Computed values

At the ωB97M-V/C-PCM//B3LYP-D4 level, the aqueous cleavage of the Si-O bond of Si(OSiH3)3-OSiH3 (a cluster model of SiO2) by HF with HCl (3 further explicit waters, etchant at 1 mol/L, its parts already together, an alternative to the lowest path found, associative path) (remark: this method missed its lab check) shows a Gibbs free energy barrier at 25 °C (largest rise from the reactants or any preceding minimum) of 85.1 kJ/mol.
According to ωB97M-V/SMD//B3LYP-D4, H3O⁺-mediated Si–O bond hydrolysis in SiF3–OSiH3 (SiO2 cluster model) in aqueous solution (cluster-continuum, 1 added explicit waters, etchant at 1 M, addition–elimination via an adduct) (remark: this method missed its lab check; with so few waters the barrier may be far off) has a Gibbs free energy barrier at 25 °C (largest rise from the reactants or any preceding minimum) of 105.8 kJ/mol, a decadic logarithm of the Eyring–Polanyi rate per bond in s⁻¹ at 25 °C with etchant at 1 mol dm⁻³ of -5.7 and a dilute-limit log k at 25 °C (k = second-order Eyring rate constant per bond in M⁻¹ s⁻¹) of -5.7.
According to LC-ωPBE-D3(BJ)/SMD//B3LYP-D4, the aqueous cleavage of the Zn-O bond of Zn(OH)(H2O)2-OZn(OH)(H2O)2 (a cluster model of an oxide of In, Ga, Zn or Sn, such as IGZO or ITO) by H2PO4⁻ (3 further explicit waters, etchant at 1 mol/L, an alternative to the lowest path found, a path on which the metal first binds the new group) (remark: this method missed its lab check; the metal has fewer neighbors than in many solids, so may react far more easily than its film; the metal may hold too few waters; ωB97M-V's barriers on metals are below measured ones; forms with a further bridge, which can be much lower, were left out) has a Gibbs free energy barrier at 25 °C (largest rise from the reactants or any preceding minimum) of 19.3 kJ/mol.
According to ωB97M-V/C-PCM//B3LYP-D4, the wet-etch reaction in which liquid water breaks the Si-Si bond of silicon modeled as a Si(OH)3-SiH2SiH3 cluster (pure water, 3 explicit water molecules added, associative alternative to the lowest pathway identified) (remark: this method missed its lab check) has a Gibbs free energy barrier at 25 °C (largest rise from the reactants or any preceding minimum) of 105.8 kJ/mol.
At the ωB97M-V/C-PCM//B3LYP-D4 level, the wet-etch step in which H3PO4 and H3O⁺ in water jointly break the Si-O bond of the SiO2 cluster model Si(OSiH3)2(OH)-OH (3 additional explicit water molecules, 1 M preassociated etchant, associative pathway) (remark: this method missed its lab check) shows a Gibbs free energy barrier at 25 °C (largest rise from the reactants or any preceding minimum) of 66.5 kJ/mol and a lg(k/s⁻¹) per bond from Eyring theory at 25 °C and c(preassociated etchant) = 1 mol/L of 1.1.
According to r²SCAN-D4/SMD//B3LYP-D4, the wet-chemical oxidation by aqueous H2SO5 of the Si-Si bond of SiF2-Si on a Si(100)-like edge of a 10-atom Si cage cluster passivated with H (+3 explicit H2O, [preassociated etchant] = 1 M, stepwise oxidation) (remark: this method missed its lab check) has a Gibbs free energy barrier at 25 °C (largest rise from the reactants or any preceding minimum) of 69.1 kJ/mol and a lg(k/s⁻¹) per bond from Eyring theory at 25 °C and c(preassociated etchant) = 1 mol/L of 0.7.
At the LC-ωPBE-D3(BJ)/SMD//B3LYP-D4 level, the aqueous cleavage of the Si-O bond of Si(OSiH3)2(O⁻)-OSiH3 (a cluster model of SiO2 in an alkali) by HF2⁻ (3 added explicit waters, c(etchant) = 1 mol/L, along the associative path) (remark: this method missed its lab check; continuum solvation is poor at so high a charge) shows a Gibbs free energy barrier at 25 °C (largest rise from the reactants or any preceding minimum) of 52.9 kJ/mol and a decadic logarithm of the Eyring–Polanyi rate per bond in s⁻¹ at 25 °C with etchant at 1 mol dm⁻³ of 3.5.
According to PBE0-D3(BJ)/SMD//B3LYP-D4, SiH3-SiH3 as a silicon cluster model, Si-Si bond oxidized by HO2⁻(aq) (additional explicit waters: none, etchant: 1 mol/L, oxidation mechanism: stepwise) (remark: this method missed its lab check; with so few waters the barrier may be far off) has a Gibbs free energy barrier at 25 °C (largest rise from the reactants or any preceding minimum) of 31.8 kJ/mol and a decadic logarithm of the Eyring–Polanyi rate per bond in s⁻¹ at 25 °C with etchant at 1 mol dm⁻³ of 7.2.
According to ωB97M-V/C-PCM//B3LYP-D4, Hf-N scission by HF at an oxidized Hf nitride surface (aqueous, cluster model Hf(OH)3-NH2) (3 extra explicit H2O, [etchant] = 1 M, incoming ligand coordinates to the metal first) (remark: this method missed its lab check; the metal has fewer neighbors than in many solids, so may react far more easily than its film; the metal may hold too few waters; ωB97M-V's barriers on metals are below measured ones) has a Gibbs free energy barrier at 25 °C (largest rise from the reactants or any preceding minimum) of 56.4 kJ/mol and a decadic logarithm of the Eyring–Polanyi rate per bond in s⁻¹ at 25 °C with etchant at 1 mol dm⁻³ of 2.9.
According to r²SCAN-D4/SMD//B3LYP-D4, the aqueous cleavage of the Si-N bond of Si(NHSiH3)(NH2)2-NH2 (a cluster model of silicon nitride) by HO2⁻ (keeping its O-O bond) (3 further explicit waters, etchant at 1 mol/L, associative path) (remark: this method missed its lab check; ωB97M-V's Si-N barriers are far below those from measured etch rates) has a Gibbs free energy barrier at 25 °C (largest rise from the reactants or any preceding minimum) of 35.1 kJ/mol and a decadic logarithm of the Eyring–Polanyi rate per bond in s⁻¹ at 25 °C with etchant at 1 mol dm⁻³ of 6.6.
According to ωB97M-V/C-PCM//B3LYP-D4, the aqueous cleavage of the Hf-N bond of Hf(NH2)3-NHHf(NH2)3 (a cluster model of a nitrogen-rich nitride of Hf) by F⁻ (3 extra explicit H2O, [etchant] = 1 M, incoming ligand coordinates to the metal first) (remark: this method missed its lab check; another path, with a much lower barrier, may be taken instead; the metal has fewer neighbors than in many solids, so may react far more easily than its film; the metal may hold too few waters; ωB97M-V's barriers on metals are below measured ones; forms with a further bridge, which can be much lower, were left out) has a Gibbs free energy barrier at 25 °C (largest rise from the reactants or any preceding minimum) of 68.0 kJ/mol and a decadic logarithm of the Eyring–Polanyi rate per bond in s⁻¹ at 25 °C with etchant at 1 mol dm⁻³ of 0.9.
According to ωB97M-V/C-PCM//B3LYP-D4, the wet-etch step in which HF and H3O⁺ in water jointly break the Si-O bond of the SiGe cluster model SiH(GeH3)2-OH (+3 explicit H2O, [preassociated etchant] = 1 M, direct path, no adduct, not the lowest found) (remark: this method missed its lab check) has a Gibbs free energy barrier at 25 °C (largest rise from the reactants or any preceding minimum) of 48.8 kJ/mol.
According to LC-ωPBE-D3(BJ)/SMD//B3LYP-D4, the aqueous cleavage of the Si-O bond of Si(OH)3-OB(OH)3⁻ (a cluster model of borosilicate glass) by HF2⁻ with NH4⁺ (3 additional explicit water molecules, 1 M preassociated etchant, associative pathway) (remark: this method missed its lab check) has a Gibbs free energy barrier at 25 °C (largest rise from the reactants or any preceding minimum) of 49.9 kJ/mol and a lg(k/s⁻¹) per bond from Eyring theory at 25 °C and c(preassociated etchant) = 1 mol/L of 4.0.
According to PBE0-D3(BJ)/SMD//B3LYP-D4, the aqueous cleavage of the Si-O bond of Si(OH)-O at a corner of the cube Si8O12, whose other corners bear H (a cluster model of SiO2) by HF2⁻ (3 added explicit waters, c(etchant) = 1 mol/L, along the associative path) (remark: this method missed its lab check) has a Gibbs free energy barrier at 25 °C (largest rise from the reactants or any preceding minimum) of 59.7 kJ/mol.
At the PBE0-D3(BJ)/SMD//B3LYP-D4 level, the aqueous cleavage of the Si-Si bond of SiH(OH)-SiH2 in the ring SiH(OH)(SiH2)5 (a cluster model of amorphous silicon) by water (pure water, 3 explicit water molecules added, associative alternative to the lowest pathway identified) (remark: this method missed its lab check; the vibrations don't confirm a saddle) shows a Gibbs free energy barrier at 25 °C (largest rise from the reactants or any preceding minimum) of 89.7 kJ/mol.
According to LC-ωPBE-D3(BJ)/SMD//B3LYP-D4, H3O⁺-mediated Si–O bond hydrolysis in Si(OSiH3)F2–OSiH3 (SiO2 cluster model) in aqueous solution (4 added explicit waters, c(etchant) = 1 mol/L, along the associative path) (remark: this method missed its lab check; probably too high, as the hydronium must stay beside the bond) has a Gibbs free energy barrier at 25 °C (largest rise from the reactants or any preceding minimum) of 66.2 kJ/mol and a decadic logarithm of the Eyring–Polanyi rate per bond in s⁻¹ at 25 °C with etchant at 1 mol dm⁻³ of 1.2.
At the ωB97M-V/C-PCM//B3LYP-D4 level, the aqueous cleavage of the B-O bond of [BF3-OSiH3]⁻ (a cluster model of borosilicate glass) by water (helped by H3PO4) (3 extra explicit water molecules, etchant 1 M, non-lowest alternative pathway, dissociative route) (remark: this method missed its lab check; rough, as a constrained structure stands in for a saddle) shows a Gibbs free energy barrier at 25 °C (largest rise from the reactants or any preceding minimum) of 147.1 kJ/mol.
At the ωB97M-V/C-PCM//B3LYP-D4 level, the aqueous cleavage of the Si-H bond of SiF3-H by water (helped by NH3) (3 further explicit waters, etchant at 1 mol/L, associative path) (remark: this method missed its lab check) shows a Gibbs free energy barrier at 25 °C (largest rise from the reactants or any preceding minimum) of 94.3 kJ/mol and a decadic logarithm of the Eyring–Polanyi rate per bond in s⁻¹ at 25 °C with etchant at 1 mol dm⁻³ of -3.7.
At the PBE0-D3(BJ)/SMD//B3LYP-D4 level, the aqueous oxidation of the Si-Si bond of SiF3-SiH3 (a cluster model of silicon) by peracetic acid with HF (3 further explicit waters, etchant at 1 mol/L, its parts already together, multistep oxidation) (remark: this method missed its lab check) shows a Gibbs free energy barrier at 25 °C (largest rise from the reactants or any preceding minimum) of 38.9 kJ/mol and a lg(k/s⁻¹) per bond from Eyring theory at 25 °C and c(preassociated etchant) = 1 mol/L of 6.0.
At the ωB97M-V/C-PCM//B3LYP-D4 level, the aqueous Ge(SiH3)(OH)2-SiH3 + HF reaction (Ge–Si cleavage, SiGe cluster model) (2 additional explicit H₂O, etchant at 1 mol L⁻¹, alternative pathway (direct, no adduct) rather than the lowest found) (remark: this method missed its lab check; ωB97M-V's barriers for Ge and SiGe are far above those from measured etch rates) shows a Gibbs free energy barrier at 25 °C (largest rise from the reactants or any preceding minimum) of 172.1 kJ/mol.
At the r²SCAN-D4/SMD//B3LYP-D4 level, the aqueous cleavage of the Si-O bond of Si(CH2CH2CF3)(OH)2-OSiH3 (a cluster model of a low-k film or a silane's monolayer) by HF2⁻ (3 further explicit waters, etchant at 1 mol/L, associative path) (remark: this method missed its lab check) shows a Gibbs free energy barrier at 25 °C (largest rise from the reactants or any preceding minimum) of 54.6 kJ/mol and a decadic logarithm of the Eyring–Polanyi rate per bond in s⁻¹ at 25 °C with etchant at 1 mol dm⁻³ of 3.2.
According to PBE0-D3(BJ)/SMD//B3LYP-D4, the acid hydrolysis of the Ge-H bond of GeH(SiH3)2-H (a cluster model of SiGe) with H3O⁺ in aqueous solution (3 more waters included explicitly, 1 mol dm⁻³ etchant, proceeds directly with no adduct) (remark: this method missed its lab check; ωB97M-V's barriers for Ge and SiGe are far above those from measured etch rates) has a Gibbs free energy barrier at 25 °C (largest rise from the reactants or any preceding minimum) of 145.6 kJ/mol and a decadic logarithm of the Eyring–Polanyi rate per bond in s⁻¹ at 25 °C with etchant at 1 mol dm⁻³ of -12.7.
At the ωB97M-V/SMD//B3LYP-D4 level, the aqueous cleavage of the Ge-O bond of Ge(GeH3)3-OGeH3 (a cluster model of germanium's native oxide) by H2O2 (keeping its O-O bond) (3 additional explicit waters, etchant concentration 1 mol/L, associative mechanism, alternative to the lowest-energy path located) (remark: this method missed its lab check; rough, as a constrained structure stands in for a saddle) shows a Gibbs free energy barrier at 25 °C (largest rise from the reactants or any preceding minimum) of 109.6 kJ/mol.
At the r²SCAN-D4/SMD//B3LYP-D4 level, the wet-etch reaction in which liquid water breaks the Si-Si bond of silicon modeled as a SiH(SiH3)2-SiH3 cluster (without additional explicit water molecules, etchant 1 mol L⁻¹, direct path (no adduct)) (remark: this method missed its lab check) shows a Gibbs free energy barrier at 25 °C (largest rise from the reactants or any preceding minimum) of 179.9 kJ/mol and a log10 k (Eyring, per bond, k in s⁻¹, 25 °C, pure water) of -18.7.